Simulation summary

F-terminated α-cristobalite SiO2(101) (4.9 F nm⁻²), etch step (*O)3SiF + HF(g) + NH3(g) → (*O)2SiF2 + *OH + NH3(g) (HF breaking the Si-O back bond, with NH3 as the proton's relay), 1.63 nm² cell
functional: RPBE//r2SCAN+rVV10
remark: not checked against measurements
total binding energy of the two coadsorbed reactants relative to the free molecules and surface (negative if bound): -0.50 eV
relative energy of the separated products (separated reactants = 0): -0.03 eV
final-state energy relative to the separated reactants (products still adsorbed): 0.13 eV
desorption energy of the gas-phase product: -0.16 eV

wurtzite AlN [P6_3mc], hafnium replacing aluminum paired with hafnium replacing aluminum, in its lowest form at each charge
functional: DD-r2SCAN
remark: the spin is unsure; not checked against measurements
(0/1-) defect level above the top of the valence band: 5.63 eV
pressure derivative of the (0/-1) level position above the valence-band maximum: 17 meV/GPa
pressure coefficient of the (0/-1) transition level relative to the conduction band, as depth below the CBM: 27 meV/GPa

amorphous In-Ga-Zn oxide (In:Ga:Zn = 1:4:1), 48 Ga atoms, defect-free, quenched sample 6
functional: r2SCAN with semicore states
remark: such values missed their lab check; a learned potential made the glass
mean abs(C_Q) of Ga-71 over all sites: 17.5 MHz
mean absolute ⁷¹Ga quadrupolar coupling constant C_Q over the 36 sites coordinated by 4 O atoms: 17.8 MHz
mean absolute ⁷¹Ga quadrupolar coupling constant C_Q over the 11 sites coordinated by 5 O atoms: 16.2 MHz

oxidation of the Ga–As bond in the GaAs cluster model Ga(OH)2(H2O)-AsH2 by Cl2 in aqueous solution, 3 further explicit waters, etchant at 1 mol/L, multistep oxidation
functional: r2SCAN-D4/SMD//B3LYP-D4
remark: this method missed its lab check; rough, as its top isn't a saddle; the metal has fewer neighbors than in many solids, so may react far more easily than its film; the metal may hold too few waters; ωB97M-V's barriers on metals are below measured ones
maximum Gibbs energy rise from the reactants or any minimum to a later transition state at 25 °C: 20.3 kJ/mol
log10 of the reaction rate per bond in 1/s from the Eyring equation at 25 °C with 1 M etchant: 9.2

4H-SiC, phosphorus replacing carbon paired with hydrogen at an interstitial site, on the quasi-cubic site of C, net spin 1 μB at charge +1 and 0 μB at charge 0, in a metastable form at charge +1
functional: r2SCAN + one-dimensional multiphonon theory with HSE06 coupling
remark: one charge is never the lowest (negative U); such values missed their lab check badly, and real capture can be far faster
hole capture cross-section σp at 300 K via direct multiphonon emission, defect charge q = 0 before capture: 4.6e-15 cm²

[Pd(C2H7NO)(H2O)2]²⁺ + C2H7NO = [Pd(C2H7NO)2]²⁺ + 2 H2O (aqueous), ligand, in any protonation state: ethanolamine
functional: PBE0-D3(BJ)/SMD//B3LYP-D4 with no outer waters
remark: the same calculation in ωB97M-V/SMD missed its lab check; the method's mean absolute error on like measurements is 10.0 log units
log₁₀ K_bind (25 °C): 15.8

argutite (GeO2), iron replacing germanium, in its lowest form at each charge
functional: DD-r2SCAN
remark: the supercell may bias an open shell's anisotropy; not checked against measurements
dE_f/dε for biaxial strain in the (001) plane, tension positive, q = 0: 51 meV/%
∂E_form/∂ε for [100] uniaxial loading with free lateral relaxation, tensile strain positive, charge 0: 13 meV/%

C [Fd-3m], substitutional aluminum paired with substitutional boron, charge -1, spin 1/2, about C3v symmetry, nucleus: C with 4 C at 1.53 to 1.55 Å, 2.57 Å from the atom with the most spin, mean of 6 alike
functional: DD-PBE0 on HSE06 geometries
A_iso(¹³C): 3.63 MHz
axial component b of the carbon-13 hyperfine tensor (A∥ = a + 2b): 1.00 MHz
Voronoi atomic spin population ρ: 0.005 electrons

the aqueous cleavage of the Zr-O bond of Zr(OH)2F-OZr(OH)3 (a cluster model of ZrO2) by H2O2 (keeping its O-O bond), 3 further explicit waters, etchant at 1 mol/L, a path on which the metal first binds the new group
functional: LC-ωPBE-D3(BJ)/SMD//B3LYP-D4
remark: this method missed its lab check; the metal has fewer neighbors than in many solids, so may react far more easily than its film; the metal may hold too few waters; ωB97M-V's barriers on metals are below measured ones; forms with a further bridge, which can be much lower, were left out
maximum Gibbs energy rise from the reactants or any minimum to a later transition state at 25 °C: 55.8 kJ/mol
log10 of the reaction rate per bond in 1/s from the Eyring equation at 25 °C with 1 M etchant: 3.0

Pd2 Si1 [P-62m], magnesium diffusing by the vacancy mechanism, on Pd's site, paired with a vacancy of Pd
functional: PBEsol on r2SCAN geometries
remark: not checked against measurements
impurity–vacancy binding energy (positive if attractive): 0.09 eV

non-crystalline In–Ga–Zn oxide with [In]:[Ga]:[Zn] = 1:2:1, O atom (neighbours Ga at 1.82 Å (which has 4 O), Ga at 1.89 Å (4 O), Ga at 2.23 Å (5 O); 3.09 Å from the defect) at an O vacancy holding one H (charge -1; as H on metal; the missing O was bonded to 1 In and 2 Zn; nearest metals Zn at 1.7 Å, Zn at 1.9 Å, In at 2.3 Å, Ga at 3.3 Å and Ga at 3.7 Å)
functional: DFT (r2SCAN)
remark: such values missed their lab check; a learned potential made the glass; metals trap two of the electrons, and in HSE06 such forms are almost never as stable as charge +1
oxygen-17 quadrupolar coupling C_Q: 4.30 MHz
EFG asymmetry parameter η: 0.69

hydroxylated monoclinic HfO2 (-111) with terminal and bridging OH densities of 2.3 and 2.3 nm⁻² respectively, reaction O-H* + AsCl3 → O-AsCl2* + HCl (first ligand exchange), 1.31 nm² cell
functional: transition-state theory on r2SCAN+rVV10
remark: this method missed its lab check on barriers; the products lie above the transition state; the reference surface relaxed to a lower form; the surface rearranged as it relaxed
base-10 logarithm of the forward reaction rate constant (s⁻¹) from the adsorbed complex at 100 °C: 7.5
base-10 logarithm of the forward reaction rate constant (s⁻¹) from the adsorbed complex at 200 °C: 8.6
base-10 logarithm of the forward reaction rate constant (s⁻¹) from the adsorbed complex at 300 °C: 9.2
base-10 logarithm of the forward reaction rate constant (s⁻¹) from the adsorbed complex at 400 °C: 9.7